{"compound": "amorphous Ga-Zn oxide (Ga:Zn = 1:2)", "system": "O atom (bonded to 1 Ga and 2 Zn; 2.69 Å from the defect) at interstitial H (charge -1; as H on metal; nearest metals Zn at 1.6 Å, Zn at 1.6 Å, Ga at 3.0 Å, Zn at 3.5 Å and Zn at 3.6 Å)", "method": "LAK on r2SCAN geometries", "remark": "such values missed their lab check; a learned potential made the glass; usually not the lowest form at this charge; includes a lasting rearrangement of the glass", "¹⁷O QCC (C_Q) [MHz]": 4.60}
{"compound": "amorphous indium gallium oxide with an atomic In:Ga ratio of 2:1", "system": "O atom (bonded to 2 In and 1 Ga; to 3 In and 1 Ga without the defect; 3.07 Å from the defect) at interstitial H (charge -1; as a hydroxyl; nearest metals Ga at 2.4 Å, In at 2.5 Å, In at 2.7 Å, In at 2.9 Å and In at 3.0 Å)", "method": "LAK on r2SCAN geometries", "remark": "such values missed their lab check; a learned potential made the glass; the structure isn't a minimum in HSE06; it may ionize in a larger cell; metals trap two of the electrons, and in HSE06 such forms are almost never as stable as charge +1", "¹⁷O QCC (C_Q) [MHz]": 3.73}
{"compound": "amorphous indium zinc oxide with an atomic In:Zn ratio of 2:1", "system": "O atom (bonded to 2 In and 2 Zn; 3.48 Å from the defect) at interstitial H (charge +1; as a hydroxyl; nearest metals Zn at 2.5 Å, In at 2.6 Å, In at 2.7 Å, In at 3.1 Å and Zn at 3.1 Å)", "method": "HSE06 on r2SCAN geometries", "remark": "such values missed their lab check; a learned potential made the glass; includes a lasting rearrangement of the glass", "¹⁷O QCC (C_Q) [MHz]": 2.65}
{"compound": "amorphous gallium zinc oxide with an atomic Ga:Zn ratio of 1:5", "system": "O atom (bonded to 4 Zn at 1.92 to 2.01 Å), defect-free quenched configuration #3", "method": "LAK on r2SCAN geometries", "remark": "such values missed their lab check; a learned potential made the glass", "¹⁷O QCC (C_Q) [MHz]": 2.26}
{"compound": "amorphous InGaZnO4", "system": "O atom (bonded to 3 Ga; 3.97 Å from the defect) at an O vacancy (charge +2; the missing O was bonded to 1 In and 2 Zn; nearest metals Zn at 2.0 Å, In at 2.2 Å, Zn at 2.4 Å, Ga at 2.7 Å and Ga at 2.7 Å)", "method": "r²SCAN", "remark": "such values missed their lab check; a learned potential made the glass", "¹⁷O QCC (C_Q) [MHz]": 4.98, "asymmetry parameter η of the electric field gradient tensor": 0.46}
{"compound": "amorphous indium gallium oxide with an atomic In:Ga ratio of 1:2", "system": "O atom (bonded to 2 In and 1 Ga; 3.49 Å from the defect) at an O vacancy holding two H (charge 0; as two H on metals; the missing O was bonded to 2 Ga; nearest metals Ga at 1.7 Å, Ga at 1.9 Å, Ga at 2.6 Å, In at 3.4 Å and In at 3.5 Å)", "method": "r²SCAN", "remark": "such values missed their lab check; a learned potential made the glass; includes a lasting rearrangement of the glass", "¹⁷O QCC (C_Q) [MHz]": 3.74, "asymmetry parameter η of the electric field gradient tensor": 0.26}
{"compound": "amorphous In-Ga oxide (In:Ga = 1:1)", "system": "O atom (bonded to 1 In and 2 Ga; 3.72 Å from the defect) at an O vacancy (charge +2; the missing O was bonded to 1 In and 2 Ga; nearest metals Ga at 2.2 Å, Ga at 2.3 Å, In at 2.5 Å, Ga at 2.8 Å and Ga at 3.6 Å)", "method": "HSE06 on r2SCAN geometries", "remark": "such values missed their lab check; a learned potential made the glass", "¹⁷O QCC (C_Q) [MHz]": 4.62}
{"compound": "a-In–Ga–Zn–O with cation ratio In:Ga:Zn = 1:2:1", "system": "O atom (bonded to 1 In, 1 Ga and 1 Zn at 1.85 to 2.27 Å), defect-free quenched configuration #6", "method": "r2SCAN with semicore states", "remark": "such values missed their lab check; a learned potential made the glass", "¹⁷O QCC (C_Q) [MHz]": 5.33}
{"compound": "amorphous indium zinc oxide with an atomic In:Zn ratio of 1:3", "system": "O atom (bonded to 4 Zn; 3.10 Å from the defect) at two interstitial H from a split H2 (charge 0; as one H on metal and a hydroxyl; the metals nearest to either H are Zn at 1.6 Å, Zn at 1.7 Å, Zn at 2.5 Å, Zn at 2.5 Å and In at 2.7 Å)", "method": "r²SCAN", "remark": "such values missed their lab check; a learned potential made the glass; includes a lasting rearrangement of the glass", "¹⁷O QCC (C_Q) [MHz]": 1.76, "asymmetry parameter η of the electric field gradient tensor": 0.22}
{"compound": "amorphous gallium zinc oxide with an atomic Ga:Zn ratio of 1:1", "system": "O atom (bonded to 1 Ga and 3 Zn; 3.42 Å from the defect) at an O vacancy (charge +2; the missing O was bonded to 2 Ga and 1 Zn; nearest metals Ga at 1.7 Å, Ga at 2.0 Å, Zn at 2.3 Å, Ga at 2.6 Å and Ga at 2.7 Å)", "method": "HSE06 on r2SCAN geometries", "remark": "such values missed their lab check; a learned potential made the glass", "¹⁷O QCC (C_Q) [MHz]": -3.32}
{"compound": "a-In–Ga–Zn–O with cation ratio In:Ga:Zn = 1:3:6", "system": "O atom (bonded to 1 Ga and 3 Zn; 3.09 Å from the defect) (the higher in coupling of 2 such) at an O vacancy (charge 0; the missing O was bonded to 1 Ga and 3 Zn; nearest metals Zn at 1.4 Å, Ga at 1.6 Å, Zn at 2.4 Å, Zn at 2.6 Å and Zn at 3.3 Å)", "method": "LAK on r2SCAN geometries", "remark": "such values missed their lab check; a learned potential made the glass; includes a lasting rearrangement of the glass", "¹⁷O QCC (C_Q) [MHz]": 2.87}
{"compound": "a-In–Ga–Zn–O with cation ratio In:Ga:Zn = 5:1:3", "system": "O atom (bonded to 3 In; 3.99 Å from the defect) at interstitial H (charge -1; as H on metal; nearest metals Zn at 1.7 Å, In at 1.9 Å, Zn at 2.6 Å, In at 3.2 Å and In at 3.3 Å)", "method": "r²SCAN", "remark": "such values missed their lab check; a learned potential made the glass; usually not the lowest form at this charge; includes a lasting rearrangement of the glass", "¹⁷O QCC (C_Q) [MHz]": 4.03, "asymmetry parameter η of the electric field gradient tensor": 0.26}
{"compound": "amorphous In-Zn oxide (In:Zn = 1:2)", "system": "O atom (bonded to 2 In and 2 Zn; 3.29 Å from the defect) at an O vacancy with one H 2.6 Å away (charge -1; as H on metal; the missing O was bonded to 2 In and 1 Zn; the metals nearest to the vacant site are Zn at 1.7 Å, In at 1.7 Å, In at 1.9 Å, In at 3.2 Å and Zn at 3.7 Å)", "method": "HSE06 on r2SCAN geometries", "remark": "such values missed their lab check; a learned potential made the glass; metals trap two of the electrons, and in HSE06 such forms are almost never as stable as charge +1", "¹⁷O QCC (C_Q) [MHz]": 1.36}
{"compound": "a-In–Ga–Zn–O with cation ratio In:Ga:Zn = 1:4:1", "system": "O atom (bonded to 2 Ga and 1 Zn; 2.55 Å from the defect) at interstitial H (charge -1; as H on metal; nearest metals Zn at 1.7 Å, In at 1.8 Å, Ga at 2.8 Å, Ga at 2.9 Å and Ga at 3.4 Å)", "method": "HSE06 on r2SCAN geometries", "remark": "such values missed their lab check; a learned potential made the glass; usually not the lowest form at this charge", "¹⁷O QCC (C_Q) [MHz]": 4.52}
{"compound": "amorphous gallium zinc oxide with an atomic Ga:Zn ratio of 5:1", "system": "O atom (bonded to 3 Ga; 2.87 Å from the defect) at interstitial H (charge +1; as a hydroxyl; nearest metals Ga at 2.5 Å, Ga at 2.6 Å, Ga at 3.1 Å, Ga at 3.4 Å and Ga at 3.5 Å)", "method": "r²SCAN", "remark": "such values missed their lab check; a learned potential made the glass", "¹⁷O QCC (C_Q) [MHz]": 5.45, "asymmetry parameter η of the electric field gradient tensor": 0.17}
{"compound": "amorphous Ga-Zn oxide (Ga:Zn = 2:1)", "system": "O atom (bonded to 2 Ga; 3.20 Å from the defect) at an O vacancy holding one H (charge +1; as H on metal; the missing O was bonded to 3 Ga; nearest metals Ga at 1.8 Å, Ga at 1.9 Å, Ga at 2.9 Å, Ga at 3.5 Å and Zn at 3.5 Å)", "method": "LAK on r2SCAN geometries", "remark": "such values missed their lab check; a learned potential made the glass", "¹⁷O QCC (C_Q) [MHz]": 4.73}